Crystal & Case & Theory & Remark & Result \\
\hline
5-atom platinum nucleus on the clean α-Al2O3(0001) surface & lowest heaped or upright form & r²SCAN+rVV10 & - & shortest Pt-Pt distance within the cluster 2.43 Å; shortest distance to a surface O atom 2.11 Å; net Bader charge on the cluster -0.64 e; net Hirshfeld spin moment on the cluster 0.0 μB; adhesion energy against the free cluster frozen in this shape (positive if bound) 6.87 eV \\
a-GaZnO (Ga:Zn = 5:1) & Ga atom (neighbours O at 1.84, 1.87 and 1.92 Å; nearest metal Ga at 2.98 Å; 1.61 Å from the defect) with the most spin in its sphere at an O vacancy (charge +1; the missing O was bonded to 2 Ga and 1 Zn; nearest metals Ga at 1.6 Å, Zn at 2.0 Å, Ga at 2.5 Å, Ga at 2.8 Å and Ga at 3.2 Å) & HSE06 on r²SCAN geometries & a learned potential made the glass; this form is never the stable one in HSE06 & net s spin on the atom (in its PAW sphere) 0.154 electrons; net p spin on the atom (in its PAW sphere) 0.126 electrons; net d spin on the atom (in its PAW sphere) 0.006 electrons \\
H2O* + F* → HF* + OH* on Mo(111) & - & optB88-vdW//rev-vdW-DF2 & not checked against measurements & reaction energy (each species adsorbed separately) 0.48 eV \\
CH2CHCHCH2O* + O* → CH2CHCCH2O* + OH* on Ru(10-11) & - & optB88-vdW//rev-vdW-DF2 & the same calculation in rev-vdW-DF2 missed its lab check & activation barrier from the separately adsorbed reactants 1.20 eV \\